compound & symmetry & case & theory & remark & Ea for diffusion, equilibrium cv, Ta-rich [eV] & Ea for diffusion, equilibrium cv, C-rich [eV] \\
\hline
tantalum carbide (TaC) & Fm-3m & vacancy-assisted cobalt migration, substitutional on the Ta site, paired with a Ta vacancy, chemical potentials limited by the elemental phases or spontaneous vacancy formation, competing compounds neglected & RPBE on r2SCAN geometries & the same calculation in r2SCAN missed its lab check; diffusion in real samples may be far faster & 6.44 & 6.02 \\